| compound | space group | system | theory | remark | result |
|---|---|---|---|---|---|
| the reaction Ru(CH3)Cp(CO)2* → Ru(CH3)(CO)2* + (Cp)* on Ru(0001) precovered with 10.1 H per nm² | - | 1.59 nm² cell | rev-vdW-DF2 | the search may have missed a lower arrangement of the layer; DFT didn't follow the whole path | length of the breaking Ru-C bond in the transition state 2.32 angstrom; imaginary frequency of the transition state (magnitude, rigid slab) 121 cm^-1; net Bader charge of the adsorbate at the transition state -0.75 e; zero-point energy correction to the forward activation energy -0.16 eV |
| vacancy-compensated Sc-doped zinc-blende Zn₀.₆₇Mg₀.₃₃O (Sc on 12.5% and vacancies on 6.25% of cation sites) | - | stress-free, one quasi-random Zn23Mg16Sc6O48 cell | r2SCAN | not checked against measurements | E − Ewz 18.4 meV per formula unit |
| cubic molybdenum | Im-3m, #229 | substitutional Y impurity | optB86b-vdW on r2SCAN geometries | not checked against measurements | solution energy of Y relative to bulk Y 1.30 eV |
| reaction Ni(iPr-dad)2* → Ni(CH3CH(CH3)NCHCHNC(CH3)CH3)(iPr-dad)* + H* on Ni/Si-terminated NiSi(111) precovered with 0.6 iPr-dad per nm² | - | 1.54 nm² cell, iPr-dad: 1,4-diisopropyl-1,4-diazabutadiene | RPBE//rev-vdW-DF2 | the layer rearranges into a higher form than its reference, and a lower one may exist; the reactant is unbound in this method, so this means little | activation barrier relative to the adsorbed reactant 0.02 eV |
| thermal ALD of Ni2Al3 on Al-terminated Ni2Al3(10-11) from Ni(CH2CHCH2)Cp, then Al(CH3CH(CH2)CH3)3 | - | doses: 10 Pa for 2 s then 100 Pa for 10 s, with 5 s purges | a mean-field microkinetic model on rev-vdW-DF2 (worse than guessing on published processes) | this model missed its lab check; growth from the precursor alone may be false; the model has no sink for the precursor's carbon, so any that stays limits growth; no growth of Ni2Al3, with solid C favoured; that may be false, as this functional puts deposition too far uphill; the co-reactant alone keeps depositing its own metal; not yet steady | net areal density of Al atoms added per cycle at 300 °C 0.0062 atoms/nm²; net areal density of Ni atoms added per cycle at 300 °C 0.00 atoms/nm² |
| amorphous multicomponent oxide with In, Ga and Zn cations in a mole ratio of 5:1:6 | - | O atom (neighbours In at 2.08 Å (which has 5 O), In at 2.21 Å (5 O), Zn at 2.22 Å (6 O), In at 2.40 Å (5 O)), defect-free, quenched sample 7, 1 eV broadening, energy scale calibrated to ZnO's measured peak | r2SCAN with a full core hole | not checked against measurements; a learned potential made the glass | maximum cross-section σ_max of the 1st of 3 O K-edge absorption peaks 1.15 Mb; σ_abs at O K-edge peak 2 of 3 0.65 Mb; oxygen K-edge X-ray absorption cross section at peak 3 of 3 0.83 Mb |
| Al3Hf | I4/mmm | free-standing 2.35 nm thick (112) film, D022 structure, 10 atomic layers, 300 K, current along [1-10] | r2SCAN | not checked against measurements | ballistic electrical conductance per unit width with a rigid -0.2 eV shift of the Fermi level 9.42 G₀/nm; ballistic electrical conductance per unit width with a rigid -0.1 eV shift of the Fermi level 9.22 G₀/nm; ballistic electrical conductance per unit width with a rigid +0.1 eV shift of the Fermi level 8.49 G₀/nm; ballistic electrical conductance per unit width with a rigid +0.2 eV shift of the Fermi level 8.11 G₀/nm |
| perovskite compound KNbO₃ | - | (110) film at -2% biaxial strain, space group Amm2 | PBEsol | not checked against measurements | strain energy relative to the unstrained cell 38.8 meV per formula unit; average in-plane normal stress (positive in tension) -5.6 GPa |
| β-Si₃N₄ (0001) surface without adsorbates | - | F atom (bonded to Si; the higher in binding energy of 2 such) of intact adsorbed SiF4, coverage 0.67 per nm² | PBEsol ΔSCF on r2SCAN+rVV10 geometries | not checked against measurements; the surface is metastable, as it has a lower form; partly dissociated, with a bond stretched by over 18%; at best metastable, as a reacted form is lower | F 1s XPS chemical shift referenced to the F atom bonded to Si in the free SiF₄ molecule -1.26 eV |
| tetragonal Al₃Ru₂ | I4/mmm, #139 | Ga-on-Ru substitution | optB86b-vdW on r2SCAN geometries | not checked against measurements | dissolution energy of Ga with elemental bulk Ga and Ru as reference states 1.75 eV |
| gas-phase dissociative electron attachment e⁻ + BCpMe2 → BCpMe + CH3⁻ | - | - | ωB97M-V//ωB97X-D3(BJ) | not checked against measurements | 0 K thermochemical limit for the reaction 4.02 eV |
| NbSi2 | P6222 | Ru migration by the vacancy mechanism, on Nb's site, paired with a vacancy of Nb | r2SCAN | - | Bader atomic charge of ruthenium in the transition-state configuration -0.71 e; Ru magnetic moment at the saddle point 0 μ_B; relaxation volume at the saddle point -2.2 Å3; minimum Ru-Si distance at the transition state 2.41 angstrom |
| cubic palladium | Fm-3m, #225 | Heᵢ migration | r2SCAN + harmonic transition-state theory | not checked against measurements; run without spin, though r2SCAN would give the crystal moments; rough, as the barrier is comparable to kT; most of the impurity would be trapped at vacancies, so a measured diffusivity would be lower | log10 of the diffusion coefficient in m²/s at 100 °C -8.0; log10 of the diffusion coefficient in m²/s at 400 °C -8.0; log10 of the diffusion coefficient in m²/s at 800 °C -8.0; effective activation energy of diffusivity, −kB d(ln D)/d(1/T), at 400 °C -0.01 eV; log10 of the diffusion pre-exponential factor D0 (m²/s) at 400 °C -8.0 |
| excess nitrogen atom in a-Ta₇₅Si₂₅ | - | mean over cells, no tunneling | RPBE + harmonic transition-state theory on rescaled r2SCAN geometries and vibrations | not checked against measurements; the glass itself settled at a site, which makes this unsure; a most stable site has a host atom moved to another place, and a lower one may have been missed; for H in metallic glasses such barriers are mostly above the measured ones; a learned potential made the glass; may be off by several orders of magnitude | log₁₀ D (D in m²/s) at 25 °C -46.1; log₁₀ D (D in m²/s) at 100 °C -38.2; log₁₀ D (D in m²/s) at 400 °C -24.0 |
| non-crystalline InGaZnO₄ carrying 6.9 OH per nm² of surface | - | surface O atom (bonded to Ga, Zn and In, and to Zr of the adsorbate; 1.9 Å below the adsorbate-free surface's top heavy atom) beside the adsorbed product of the step O-H* + O-ZrCl3* → (O)2ZrCl2* + HCl (earlier: ZrCl4 binds at O-H and loses Cl as HCl), coverage 0.86 per nm² | PBEsol ΔSCF on r2SCAN+rVV10 geometries | its lab check passed, but had no case like this; one small patch, and a learned potential made the glass; the surface is metastable, as it has a lower form; the product may have lower forms | binding energy Eb of the oxygen 1s level with respect to the vacuum level of the surface without adsorbates (calibrated to one measured line) 535.08 eV; ΔBE(O 1s) vs. the substrate peak 0.43 eV |
| polar orthorhombic hafnia | Pca2₁, #29 | Si-on-Hf substitution next to a Zr-on-Hf substitution, charge +1, spin 1/2, about C1 symmetry, nucleus: O with 1 Si at 1.87 Å and 2 Hf at 2.10 to 2.23 Å, 2.22 Å from the atom with the most spin | r2SCAN on HSE06 geometries | the electron may be partly the host's own; in a test radical the isotropic part was over 25% off the all-electron value | ¹⁷O isotropic hyperfine coupling constant -62.7 MHz; ¹⁷O anisotropic hfi parameter (A∥ − a)/2 -45.9 MHz |